First-principles data

compound; case; functional; remark; surface excess stress parallel to the cell edge of length 5.09 Å (positive values indicate tension) [N/m]; surface stress component perpendicular to the 5.09 Å axis (positive in tension) [N/m]; abs. shear surface stress (along the 5.09 Å cell axis) [N/m]
free-standing (011) slab of monoclinic (P21/c) HfO2 with 8 cation layers; 4 H2O adsorbed on each surface per 37 Å² cell; r2SCAN+rVV10; not checked against measurements; -0.05; 0.23; 0.35